{"formula": "isolated slab with 8 metal-atom layers built from bulk P42/nmc ZrO2 in the (110) orientation", "case": "indexed on a 3.6 × 3.6 × 5.2 Å cell, with 2 × (O replaced by 2 F) on each face per 26 Å² cell", "xc": "one-shot HSE06 on r2SCAN+rVV10 orbitals and geometries", "remark": "not checked against measurements; the bare film is only metastable; it may have no barrier to the lower form; only metastable", "total-energy change per oxygen atom of the bare film replaced by 2 F, with uptake of HF and release of H2O (exothermic if negative) [eV]": -2.531, "ionization energy shift with respect to the bare film (referenced to the bulk band edge, average of both faces) [eV]": 0.08}
{"formula": "free-standing HfO2 slab (parent phase: polar orthorhombic Pca21, orientation: (101), cation layers: 12)", "case": "polar axis c, with 1 × (F⁻ added on the positive face and O replaced by F on the negative face) per 36 Å² cell", "xc": "one-shot HSE06 on r2SCAN+rVV10 orbitals and geometries", "remark": "not checked against measurements; the bare film is only metastable", "formation energy per surface charge pair from the bare film and HF, with H2O as byproduct (negative values are favorable) [eV]": -4.645, "ionization energy shift with respect to the bare film (referenced to the bulk band edge, average of both faces) [eV]": 0.54}
{"formula": "isolated slab with 8 metal-atom layers built from bulk P42/nmc Hf0.5Zr0.5O2 in the (100) orientation", "case": "indexed on a 3.6 × 3.6 × 5.2 Å cell, Hf and Zr in alternate planes, with 1 NH3 taken up on each face per 37 Å² cell", "xc": "r2SCAN on r2SCAN+rVV10 geometries", "remark": "not checked against measurements; the bare film is only metastable; it may have no barrier to the lower form; only metastable", "E_ads per NH3 on the clean slab (negative if exothermic) [eV]": -1.520}